Compound	Symmetry	Case	Functional	Remark	Binding energy (most stable structure identified, positive for attraction and negative for repulsion) [eV]
Ru	P6_3/mmc	Al_Ru-O_i pair, 96-site supercell	PBEsol on rescaled r2SCAN geometries	not checked against measurements	1.206